Computed values

amorphous form of InGaZnO4, O atom (bonded to 1 In and 2 Ga; 2.67 Å from the defect) at interstitial H (charge -1; as H on metal; nearest metals In at 1.9 Å, Ga at 2.0 Å, Zn at 2.6 Å, Ga at 3.1 Å and Zn at 3.4 Å) by DFT-r2SCAN (remark: not checked against measurements; a learned potential made the glass; usually not the lowest form at this charge; without the cell's charged background, about 0.2 eV higher per unit of positive charge; with the core hole its sign may differ) => initial-state O 1s binding-energy shift (relative to its element's mean in the defect-free film) -0.38 eV, initial-state O 1s binding-energy shift (relative to the same atom without the defect) -0.17 eV